DFT results

formula & space group & method & plasma frequency [eV] & root-mean-square Fermi velocity [×10⁶ m/s] & Fermi-level density of states g(EF) summed over spin [per eV per atom] & electron-phonon interaction constant λel-ph & transport electron-phonon coupling constant & λtr-weighted median phonon energy [meV] \\
\hline
fluorite-type PtSn2 & Fm-3m, #225 & r2SCAN meta-GGA & 5.9 & 1.00 & 0.30 & 0.34 & 0.35 & 9.0 \\